DFT results

transition-state theory on HSE06-D3(BJ)//r2SCAN+rVV10 with a ωB97M-V cluster correction predicts that the etch step (*O)3ZrF + HCl(g) → (*O)2ZrClF···*OH (HCl adding across the Zr-O back bond; Zr in place of the reacting Si atom) on α-cristobalite SiO2(101) with 4.9 single silanols per nm² (1.63 nm² cell) (remark: r2SCAN+rVV10 missed its lab check on barriers; a lower adsorbed state, with the proton already passed, may exist) has a decadic logarithm of the barrier-crossing rate constant in s⁻¹ from the adsorbed state at 25 °C of 6.6, a decadic logarithm of the barrier-crossing rate constant in s⁻¹ from the adsorbed state at 250 °C of 9.0 and a decadic logarithm of the barrier-crossing rate constant in s⁻¹ from the adsorbed state at 600 °C of 10.2.

r2SCAN predicts that a Si dangling bond (backed by two O and one Si) with added O near the interface of SiO2 on Si(110) (1.4 Å from interface 1 on the amorphous SiO₂ side) (remark: one site in one model; the site was built around H, so may be tight; a lower structure may be missing; the passivant also bonds to other atoms; not checked against measurements) has an E_b(O) at constant q = -1 (vs. free O atom, E_b > 0 means bound) of 8.61 eV, an E_b vs. free O atom (E_F = E_V of Si, positive if bound) of 7.07 eV, a dissociation energy to release a free O atom with the Fermi level at midgap of Si (positive if bound) of 7.74 eV and a binding energy E_b with respect to a free O atom (E_F at the Si CBM, E_b > 0 if bound) of 8.12 eV.

HSE06 predicts that a vacancy of N next to interstitial H in Si2N2O [Cmc21] (charge -1, spin 1/2, about C1 symmetry, nucleus: O with 2 Si at 1.62 to 1.66 Å, 1.66 Å from the atom with the most spin) (remark: this charge is never the stable one) has a ¹⁷O HFC principal value A_ii (lowest in magnitude) of -6.50 MHz, a principal component of A(¹⁷O) with the second-largest magnitude of -7.00 MHz, a ¹⁷O A-tensor eigenvalue of largest magnitude of -15.6 MHz and a core correction A_1c to the ¹⁷O Fermi-contact hyperfine coupling of 1.86 MHz.

harmonic transition-state theory on rev-vdW-DF2 gives the reaction Ta((CH3)3CN)(N(CH3)2)(NH)* → Ta((CH3)3CN)(N(CH3)2)* + NH* on N-terminated ε-TaN(10-11) (remark: this method missed its lab check on barriers) a log10 k_fwd (s⁻¹) at 200 °C of 2.2, a log10 k_fwd (s⁻¹) at 300 °C of 4.0, a log10 k_fwd (s⁻¹) at 400 °C of 5.3 and a log10 of the reverse rate coefficient in s⁻¹ per surface site at 300 °C, for unit coverages of the reacting species of 5.8.